Task: estimate the PBE result for nitrogen substituting for oxygen (N_{O}) (site 3 of 4) in Lu1 O7 Si2 Y1 (C2) (with 4.76% nitrogen).
Answer: net spin moment of the cell 1 μB and largest spin moment on one atom 0.488 μB

Q: What does r2SCAN give for carbon substituting for nitrogen (C_{N}) (site 5 of 8) in ordered Ge₀.₅Si₂.₅N₄ (Pm) (with 6.25% carbon)?
A: The net spin moment of the cell is 0.999 μB and the largest spin moment on one atom is 0.386 μB.

Q: What does mBJ give for a neutral N vacancy in w-BN (P63mc) (48-atom cell)?
A: The net spin moment of the cell is 1 μB and the largest spin moment on one atom is 0.433 μB.

Task: estimate the mBJ result for O substituting for F in MgF2 (Pa-3) (1 in 16).
Answer: net spin moment of the cell 1 μB and largest spin moment on one atom 0.780 μB

Task: estimate the PBEsol result for Bi substituting for Ge (site 3 of 5) in Ge5Si9 (R3m) (20% Bi) (remark: doubtful).
Answer: net spin moment of the cell 0.394 μB and largest spin moment on one atom 0.066 μB

Task: estimate the PBE result for a neutral silicon-site vacancy (V_{Si}) in ordered Ge₀.₇₅Si₀.₂₅O₂ (P2/m) (48-site supercell) (remark: doubtful: the moment doesn't fit the electron count, so bands are partly filled on this k-mesh).
Answer: net spin moment of the cell 3.884 μB and largest spin moment on one atom 0.318 μB

Q: What does PBE give for Zn substituting for Ga (site 2 of 2) in MnGa2S4 (I-4) (10% Zn)?
A: The net spin moment of the cell is 24 μB and the largest spin moment on one atom is 4.083 μB.

Task: estimate the PBEsol result for arsenic substituting for sulfur (As_{S}) (site 1 of 3) in Ge1 S3 Se1 Sn1 (P1) (1/18 substitution).
Answer: net spin moment of the cell 1 μB and largest spin moment on one atom 0.267 μB